Simulation summary

harmonic transition-state theory on optB88-vdW//rev-vdW-DF2 predicts that the surface reaction cyclo[CH(SiI3)CHCHCHCH](ads) → Cp(ads) + SiI3(ads) on Si-terminated hexagonal MoSi2(10-11) (remark: the same calculation in rev-vdW-DF2 missed its lab check on barriers; the surface itself rearranges; an adsorbate has partly split) has a log10 of the reverse rate coefficient in s⁻¹ per surface site at 300 °C, for unit coverages of the reacting species of 0.5.